We ran r2SCAN on Mn₅Cu₂NdO₁₂(101) surface (Immm, no. 71) and found that its E_surf is 1.27 J/m^2.
When SnCd₂S₄ (I4̄2m, no. 121) is calculated with r2SCAN, the bulk elastic modulus is 29 GPa.
When Ta₃GdO₉(102̄) surface (P2₁/m, no. 11) is calculated with the study of adsorption in HSE06 (starting from r²SCAN+U's structures), the energy of adsorption of H₂O from the Heyd–Scuseria–Ernzerhof (HSE06) functional is -0.85 eV, the energy of adsorption of NH₃ from the Heyd–Scuseria–Ernzerhof (HSE06) functional is -0.97 eV and the E_ads(H₂O) − E_ads(NH₃) (HSE06) is 0.12 eV.
When MgO (Fm3̄m, no. 225) is calculated with derived from HSE06, and from the study of doping limits (r²SCAN, against HSE06's band edges), the width of the Fermi-level window between the doping limits is 5.88 eV.